DFT results

When perovskite SrTiO3 with 2 interstitial H and 1 Sr vacancy in 4 formula units (lowest arrangement found, stress-free, space group Cm, pseudocubic axes a ≤ b ≤ c) is calculated with DFT-PBEsol (remark: the same calculation in PBEsol on the r2SCAN+rVV10 structure missed its lab check), the high-frequency dielectric constant along a is 5.45, the relative permittivity at optical frequencies for E ∥ b is 5.84 and the optical dielectric constant along the c axis is 5.00.
When the vacancy–C complex (V_{Si}–C_{Si}) in zinc-blende Si₀.₅Ge₀.₅ [F4̄3m] (ordered compound, not a random alloy, M_tot(q = -1) = 1 μB, M_tot(q = -2) = 0 μB) is calculated with DFT-r2SCAN (remark: the spin is unsure; the same atoms are lower as another defect), the offset ΔQ of the potential energy curve minima for charge states -1 and -2 is 2.19 amu^½ Å and the peak atomic displacement for the -1/-2 charge-state pair is 0.14 Å.
When gaseous NbF3 is calculated with PBE0-D3(BJ) (remark: a ground state's spin is unsure), the shortest Nb-F distance, centre to ligand is 1.853 Å, the longest Nb-F bond length, centre to ligand is 1.878 Å, the IAO net atomic charge on the central niobium atom is 1.49 e and the q(Nb) of the central atom from Bader analysis is 2.05 e.
When an ordered monolayer of the carboxylic acid C9H18O2 (R-COOH → RCOO* + H*, R = octyl, H* on a surface anion) on clean monoclinic HfO₂(001) (2.53 × 10¹⁴ molecules/cm², 2 per cell) is calculated with optB88-vdW on rev-vdW-DF2 geometries (remark: not checked against measurements; includes a rearrangement of the surface), the average reaction energy per adsorbate (uncoated surface and gas as reference, negative = favourable) is -3.56 eV.
When the gas-phase reaction Si(iPr)F3 → SiF3 + iPr is calculated with PBE0-D3(BJ), the Si-L bond length in the reactant (L = leaving ligand, bound through C) is 1.842 Å, the total Wiberg-Mayer bond order to the leaving ligand is 0.83, the relaxed stretching force constant of the bond being broken is 311 N/m, the total Bader charge of the departing ligand in the reactant complex is -0.64 e and the D_e to unrelaxed fragments is 423 kJ mol⁻¹.
When a C atom (in C3H10N, which has no bond to the surface; bonded to 2 H, N and C) of reacted HNEtMe (turned into C3H10N (with H from the slab, with no bond to the surface)) on low-cristobalite SiO₂ (101) facet terminated by single silanols at 4.9/nm² (θ = 0.61 nm⁻²) is calculated with PBEsol ΔSCF on r2SCAN+rVV10 geometries (remark: its lab check passed, but had no case like this; other products may be lower), the C 1s XPS binding energy referred to the vacuum level of the surface before adsorption and calibrated to a single measured peak is 292.07 eV.
We ran RPBE + harmonic transition-state theory on rescaled rev-vdW-DF2 geometries and vibrations on outward diffusion of H at the Ni/Si-terminated NiSi(010) surface (axes b < a < c, 1.7 H atoms/nm², from its most stable site 2.15 to 4.3 Å deep to that up to 2.15 Å deep, no tunneling) (remark: not checked against measurements) and found that its rate constant at 200 °C expressed as log₁₀(k/s⁻¹) is 10.9, its rate constant at 300 °C expressed as log₁₀(k/s⁻¹) is 11.3 and its rate constant at 400 °C expressed as log₁₀(k/s⁻¹) is 11.6.
When a-InGaZnO₄ with interstitial O (site whose relaxed q = 0 state is a peroxy group, bonds in Å: first O to Ga 1.88 and Zn 1.98, second O to Zn 2.02 and In 2.45) is calculated with DFT-r2SCAN (remark: a learned potential made the glass; not checked against measurements, and a related check on crystals missed; a single hole may be bound too weakly; one site in one model; includes a lasting rearrangement of the glass), the acceptor level (0/-1) below E_c is 0.80 eV, the double acceptor level (-1/-2) below E_c is 1.15 eV, the acceptor level (0/-1) above E_v is 0.65 eV and the double acceptor level (-1/-2) above E_v is 0.30 eV.